{"compound": "RuAl (ruthenium aluminide)", "space_group": "Pm-3m", "system": "Ru randomly substituted for Al, 2.8 per 100 lattice sites, i.e. 6% of the Al sublattice, ferromagnetic initialization", "method": "DFT-PBEsol", "shortest Al–Al distance [angstrom]": 2.90, "minimum interatomic distance r_min for Al-Ru pairs [angstrom]": 2.53, "shortest Ru–Ru distance [angstrom]": 2.52}